Calculated properties

crystal & symmetry & system & method & result \\
\hline
antiperovskite Sr₃SbN & Pm-3m, #221 & - & r²SCAN+rVV10 & volume 28 Å³/atom \\
Cd2 Se1 Te1 & P-4m2, #115 & - & an optimally tuned hybrid (PBE-based, with a spin-orbit correction) & calculated excess of the least direct gap over the band gap, by the optimally tuned hybrid 0.00 eV \\
Al3 Mn1 & P-6m2, #187 & (21-30) surface plane & r²SCAN & surface energy 1.4 J/m2 \\
CaAlSiH & P3m1 & - & AFQMC on cohesion (against r²SCAN) & correction by AFQMC to the cohesive energy -0.10 eV per atom \\
Mn1 Sn1 Te4 Tl2 & I-42m, #121 & - & r²SCAN+rVV10 & shear modulus 15 GPa; Young's modulus 37 GPa \\
Ag1 Ca1 Sb1 & Pnma, #62 & - & r²SCAN+rVV10 & net magnetic moment 0.0 μB/atom \\
Ca5 Cl1 Sb3 & P6₃/mcm, #193 & - & r²SCAN+rVV10 & shear modulus 31.5 GPa; Young's modulus 76.5 GPa \\
Ga3 Ti5 & P6₃/mcm, #193 & spin polarization neglected & r²SCAN & shear modulus 74.3 GPa; Young's modulus 186 GPa \\